First-principles data

| Formula | Symmetry | Case | Functional | Remark | Result |
|---|---|---|---|---|---|
| rhombohedral IrRh<sub>2</sub>CoAl<sub>4</sub> | R-3m | - | MACE-MPA-0 (machine-learned potential) | - | Voigt–Reuss–Hill shear modulus 104.2 GPa; Hill-averaged Young's modulus 268.1 GPa; elastic stiffness coefficient c<sub>11</sub> 359.6 GPa; elastic stiffness coefficient c<sub>12</sub> 138.2 GPa; elastic stiffness coefficient c<sub>13</sub> 127.0 GPa; elastic stiffness coefficient c<sub>33</sub> 376.8 GPa |
| rhombohedral Nb<sub>2</sub>Co<sub>3</sub>NiSi<sub>6</sub> | R3m | - | MACE-MPA-0 (machine-learned potential) | - | Voigt–Reuss–Hill shear modulus 61.83 GPa; Hill-averaged Young's modulus 166.1 GPa; elastic stiffness coefficient c<sub>11</sub> 245.9 GPa; elastic stiffness coefficient c<sub>12</sub> 122.2 GPa; elastic stiffness coefficient c<sub>13</sub> 136.3 GPa; elastic stiffness coefficient c<sub>33</sub> 321.7 GPa |
| chalcopyrite AgInSe<sub>2</sub> | I-42d | - | DFT (r2SCAN) | - | Voigt–Reuss–Hill shear modulus 13.62 GPa; Hill-averaged Young's modulus 37.53 GPa; elastic stiffness coefficient c<sub>11</sub> 62.40 GPa; elastic stiffness coefficient c<sub>12</sub> 45.77 GPa; elastic stiffness coefficient c<sub>13</sub> 45.89 GPa |
| rhombohedral KSnS<sub>2</sub> | R-3m | - | PET-OMAD-S (machine-learned potential) | - | Voigt–Reuss–Hill shear modulus 16.13 GPa; Hill-averaged Young's modulus 42.56 GPa; elastic stiffness coefficient c<sub>11</sub> 56.98 GPa; elastic stiffness coefficient c<sub>12</sub> 29.26 GPa; elastic stiffness coefficient c<sub>13</sub> 28.86 GPa; elastic stiffness coefficient c<sub>33</sub> 65.42 GPa |
| TiMnIrPt | Pmmm | - | MACE-MPA-0 (machine-learned potential) | - | Voigt–Reuss–Hill shear modulus 107.4 GPa; Hill-averaged Young's modulus 277.1 GPa; polycrystalline Poisson's ratio ν (Hill average) 0.290; v<sub>L</sub> (polycrystal) 5.116 km s⁻¹; aggregate shear-wave velocity V<sub>S</sub> 2.784 km s⁻¹; elastic-constant Debye temperature T<sub>D</sub> 377.6 K |
| orthorhombic La<sub>2</sub>LuSn<sub>2</sub> | Immm | - | SevenNet-l3i5 (machine-learned potential) | - | Voigt–Reuss–Hill shear modulus 21.47 GPa; Hill-averaged Young's modulus 56.45 GPa; polycrystalline Poisson's ratio ν (Hill average) 0.315; v<sub>L</sub> (polycrystal) 3.336 km s⁻¹; aggregate shear-wave velocity V<sub>S</sub> 1.735 km s⁻¹; elastic-constant Debye temperature T<sub>D</sub> 181.8 K |
| Cu4MgCd3Bi4 | P-43m | - | PET-OMAD-S (machine-learned potential) | - | Voigt–Reuss–Hill shear modulus 23.12 GPa; Hill-averaged Young's modulus 61.89 GPa; elastic stiffness coefficient c<sub>11</sub> 96.35 GPa; elastic stiffness coefficient c<sub>12</sub> 47.56 GPa; elastic stiffness coefficient c<sub>44</sub> 22.31 GPa; polycrystalline Poisson's ratio ν (Hill average) 0.338 |
| Co4Ga3Sn | R-3m | - | MACE-MPA-0 (machine-learned potential) | - | Voigt–Reuss–Hill shear modulus 51.53 GPa; Hill-averaged Young's modulus 139.8 GPa; elastic stiffness coefficient c<sub>11</sub> 253.7 GPa; elastic stiffness coefficient c<sub>12</sub> 130.5 GPa; elastic stiffness coefficient c<sub>13</sub> 115.9 GPa; elastic stiffness coefficient c<sub>33</sub> 236.9 GPa |
| rhombohedral Cs<sub>2</sub>K<sub>2</sub>ZnBi<sub>2</sub> | R-3m | - | DFT-PBEsol | - | Voigt–Reuss–Hill shear modulus 5.63 GPa; Hill-averaged Young's modulus 14.41 GPa; elastic stiffness coefficient c<sub>11</sub> 19.77 GPa; elastic stiffness coefficient c<sub>12</sub> 7.35 GPa; elastic stiffness coefficient c<sub>13</sub> 3.83 GPa |
| tetragonal MoW<sub>3</sub>Co<sub>8</sub> | P-4m2 | - | SevenNet-l3i5 (machine-learned potential) | - | Voigt–Reuss–Hill shear modulus 133.3 GPa; Hill-averaged Young's modulus 350.7 GPa; elastic stiffness coefficient c<sub>11</sub> 523.2 GPa; elastic stiffness coefficient c<sub>12</sub> 187.1 GPa; elastic stiffness coefficient c<sub>13</sub> 242.8 GPa; elastic stiffness coefficient c<sub>33</sub> 454.9 GPa |
| rhombohedral MnFe<sub>3</sub>Ge<sub>4</sub> | R3 | - | PET-OMat-S (machine-learned potential) | - | Voigt–Reuss–Hill shear modulus 76.64 GPa; Hill-averaged Young's modulus 190.6 GPa; elastic stiffness coefficient c<sub>11</sub> 232.6 GPa; elastic stiffness coefficient c<sub>12</sub> 78.49 GPa; elastic stiffness coefficient c<sub>13</sub> 64.02 GPa; elastic stiffness coefficient c<sub>33</sub> 236.2 GPa |
| Bi2Sb2Te3 | R-3m | - | DFT (LDA) | - | Voigt–Reuss–Hill shear modulus 24.86 GPa; Hill-averaged Young's modulus 62.76 GPa; elastic stiffness coefficient c<sub>11</sub> 83.83 GPa; elastic stiffness coefficient c<sub>12</sub> 26.58 GPa; elastic stiffness coefficient c<sub>13</sub> 31.71 GPa; elastic stiffness coefficient c<sub>33</sub> 54.79 GPa |
| CsRbCaFeH6 | P3m1 | - | DFT-PBEsol | - | Voigt–Reuss–Hill shear modulus 10.19 GPa; Hill-averaged Young's modulus 25.20 GPa; elastic stiffness coefficient c<sub>11</sub> 26.91 GPa; elastic stiffness coefficient c<sub>12</sub> 9.27 GPa; elastic stiffness coefficient c<sub>13</sub> 1.02 GPa |
| orthorhombic Si<sub>7</sub>GeSn<sub>6</sub> | Imm2 | - | MACE-MPA-0 (machine-learned potential) | - | Voigt–Reuss–Hill shear modulus 24.15 GPa; Hill-averaged Young's modulus 64.34 GPa; polycrystalline Poisson's ratio ν (Hill average) 0.332; calculated Vickers hardness (empirical relation) 3.647 GPa; v<sub>L</sub> (polycrystal) 4.670 km s⁻¹; aggregate shear-wave velocity V<sub>S</sub> 2.342 km s⁻¹ |
| rhombohedral Ga<sub>4</sub>B<sub>3</sub>P<sub>7</sub> | R3 | - | MACE-MPA-0 (machine-learned potential) | - | Voigt–Reuss–Hill shear modulus 47.52 GPa; Hill-averaged Young's modulus 121.5 GPa; elastic stiffness coefficient c<sub>11</sub> 163.0 GPa; elastic stiffness coefficient c<sub>12</sub> 59.15 GPa; elastic stiffness coefficient c<sub>13</sub> 50.65 GPa; elastic stiffness coefficient c<sub>33</sub> 177.0 GPa |
| cubic BaCa<sub>3</sub>O<sub>4</sub> | Pm-3m | - | DFT-PBEsol | - | Voigt–Reuss–Hill shear modulus 59.28 GPa; Hill-averaged Young's modulus 148.3 GPa; elastic stiffness coefficient c<sub>11</sub> 185.8 GPa; elastic stiffness coefficient c<sub>12</sub> 56.20 GPa; elastic stiffness coefficient c<sub>44</sub> 55.87 GPa |
| trigonal Zr<sub>2</sub>C | P-3m1 | - | PET-OMat-S (machine-learned potential) | - | Voigt–Reuss–Hill shear modulus 49.23 GPa; Hill-averaged Young's modulus 130.9 GPa; elastic stiffness coefficient c<sub>11</sub> 264.5 GPa; elastic stiffness coefficient c<sub>12</sub> 67.97 GPa; elastic stiffness coefficient c<sub>13</sub> 55.50 GPa; elastic stiffness coefficient c<sub>33</sub> 263.5 GPa |
| LuScO3 | R3m | - | SevenNet-l3i5+D3(BJ) (machine-learned potential) | - | Voigt–Reuss–Hill shear modulus 60.84 GPa; Hill-averaged Young's modulus 162.2 GPa; elastic stiffness coefficient c<sub>11</sub> 261.6 GPa; elastic stiffness coefficient c<sub>12</sub> 146.2 GPa; elastic stiffness coefficient c<sub>13</sub> 113.9 GPa; elastic stiffness coefficient c<sub>33</sub> 204.9 GPa |
| trigonal Ga<sub>3</sub>AlSe<sub>2</sub>S<sub>2</sub> | P3m1 | - | SevenNet-l3i5+D3(BJ) (machine-learned potential) | - | Voigt–Reuss–Hill shear modulus 15.06 GPa; Hill-averaged Young's modulus 39.16 GPa; elastic stiffness coefficient c<sub>11</sub> 93.30 GPa; elastic stiffness coefficient c<sub>12</sub> 39.11 GPa; elastic stiffness coefficient c<sub>13</sub> 12.52 GPa; elastic stiffness coefficient c<sub>33</sub> 31.68 GPa |
| rhombohedral BaRa<sub>2</sub>Al<sub>3</sub>Si<sub>3</sub>H<sub>3</sub> | R3 | - | DFT (r2SCAN) | - | Voigt–Reuss–Hill shear modulus 39.67 GPa; Hill-averaged Young's modulus 94.77 GPa; elastic stiffness coefficient c<sub>11</sub> 123.5 GPa; elastic stiffness coefficient c<sub>12</sub> 28.00 GPa; elastic stiffness coefficient c<sub>13</sub> 24.55 GPa |
| monoclinic CoPdTi<sub>2</sub> | Pm | - | MACE-MPA-0 (machine-learned potential) | doubtful | Voigt–Reuss–Hill shear modulus 33.88 GPa; Hill-averaged Young's modulus 94.16 GPa; polycrystalline Poisson's ratio ν (Hill average) 0.390; v<sub>L</sub> (polycrystal) 5.026 km s⁻¹; aggregate shear-wave velocity V<sub>S</sub> 2.137 km s⁻¹; elastic-constant Debye temperature T<sub>D</sub> 294.2 K |
| monoclinic FeCoNi<sub>2</sub>B<sub>4</sub> | Pm | - | MACE-MPA-0 (machine-learned potential) | - | Voigt–Reuss–Hill shear modulus 111.9 GPa; Hill-averaged Young's modulus 293.5 GPa; polycrystalline Poisson's ratio ν (Hill average) 0.311; v<sub>L</sub> (polycrystal) 7.491 km s⁻¹; aggregate shear-wave velocity V<sub>S</sub> 3.923 km s⁻¹; elastic-constant Debye temperature T<sub>D</sub> 657.0 K |
| tetragonal Co<sub>2</sub>Pd<sub>2</sub>Ni | I4mm | - | EAM (force field) | - | Voigt–Reuss–Hill shear modulus 54.84 GPa; Hill-averaged Young's modulus 148.8 GPa; elastic stiffness coefficient c<sub>11</sub> 262.9 GPa; elastic stiffness coefficient c<sub>12</sub> 109.3 GPa; elastic stiffness coefficient c<sub>13</sub> 156.5 GPa; elastic stiffness coefficient c<sub>33</sub> 190.8 GPa |
| trigonal Ag<sub>2</sub>SnP<sub>2</sub> | P-3m1 | - | PET-MAD-S 1.6 (machine-learned potential) | - | Voigt–Reuss–Hill shear modulus 18.28 GPa; Hill-averaged Young's modulus 50.87 GPa; elastic stiffness coefficient c<sub>11</sub> 88.31 GPa; elastic stiffness coefficient c<sub>12</sub> 77.43 GPa; elastic stiffness coefficient c<sub>13</sub> 66.85 GPa; elastic stiffness coefficient c<sub>33</sub> 104.7 GPa |
| rhombohedral CdScPS | R3m | at the lattice parameters of CdInPS | DFT (r2SCAN) | - | Voigt–Reuss–Hill shear modulus 13.95 GPa; Hill-averaged Young's modulus 39.01 GPa; elastic stiffness coefficient c<sub>11</sub> 83.87 GPa; elastic stiffness coefficient c<sub>12</sub> 52.24 GPa; elastic stiffness coefficient c<sub>13</sub> 50.42 GPa |
| PbCuF4 | C2/m | - | DFT-PBEsol | - | Voigt–Reuss–Hill shear modulus 20.21 GPa; Hill-averaged Young's modulus 53.13 GPa; max. atomic spin moment m<sub>s</sub> 0.674 Bohr magnetons; polycrystalline Poisson's ratio ν (Hill average) 0.314; v<sub>L</sub> (polycrystal) 3.436 km s⁻¹; aggregate shear-wave velocity V<sub>S</sub> 1.788 km s⁻¹ |
| tetragonal PdAu<sub>6</sub>Al | I4/mmm | - | PET-OMat-S (machine-learned potential) | - | Voigt–Reuss–Hill shear modulus 15.70 GPa; Hill-averaged Young's modulus 45.31 GPa; elastic stiffness coefficient c<sub>11</sub> 150.1 GPa; elastic stiffness coefficient c<sub>12</sub> 137.8 GPa; elastic stiffness coefficient c<sub>13</sub> 121.6 GPa; elastic stiffness coefficient c<sub>33</sub> 140.7 GPa |
| In5Ga2N7 | R3m | - | DFT-PBEsol | - | Voigt–Reuss–Hill shear modulus 58.92 GPa; Hill-averaged Young's modulus 155.6 GPa; elastic stiffness coefficient c<sub>11</sub> 236.3 GPa; elastic stiffness coefficient c<sub>12</sub> 100.4 GPa; elastic stiffness coefficient c<sub>13</sub> 86.80 GPa; elastic stiffness coefficient c<sub>33</sub> 283.5 GPa |
| Sc5Pt4Si | P4/mmm | - | PET-OMat-S (machine-learned potential) | - | Voigt–Reuss–Hill shear modulus 36.10 GPa; Hill-averaged Young's modulus 98.70 GPa; elastic stiffness coefficient c<sub>11</sub> 157.1 GPa; elastic stiffness coefficient c<sub>12</sub> 105.3 GPa; elastic stiffness coefficient c<sub>13</sub> 108.4 GPa; elastic stiffness coefficient c<sub>33</sub> 154.5 GPa |
| BaAuGa2 | Cmcm | on the lattice of BaCuGa2 | PET-OMAD-S (machine-learned potential) | - | Voigt–Reuss–Hill shear modulus 23.48 GPa; Hill-averaged Young's modulus 63.49 GPa; polycrystalline Poisson's ratio ν (Hill average) 0.352; v<sub>L</sub> (polycrystal) 3.394 km s⁻¹; aggregate shear-wave velocity V<sub>S</sub> 1.623 km s⁻¹; elastic-constant Debye temperature T<sub>D</sub> 193.8 K |
| HgIn4As4Te | R3m | - | MACE-MPA-0+D3(BJ) (machine-learned potential) | - | Voigt–Reuss–Hill shear modulus 15.47 GPa; Hill-averaged Young's modulus 42.35 GPa; elastic stiffness coefficient c<sub>11</sub> 80.88 GPa; elastic stiffness coefficient c<sub>12</sub> 40.84 GPa; elastic stiffness coefficient c<sub>13</sub> 36.56 GPa; elastic stiffness coefficient c<sub>33</sub> 93.87 GPa |
| rhombohedral KAg<sub>2</sub>BiCl<sub>6</sub> | R-3 | - | PET-MAD-S 1.6 (machine-learned potential) | - | Voigt–Reuss–Hill shear modulus 5.74 GPa; Hill-averaged Young's modulus 15.20 GPa; polycrystalline Poisson's ratio ν (Hill average) 0.325; v<sub>L</sub> (polycrystal) 2.468 km s⁻¹; aggregate shear-wave velocity V<sub>S</sub> 1.257 km s⁻¹; elastic-constant Debye temperature T<sub>D</sub> 133.6 K |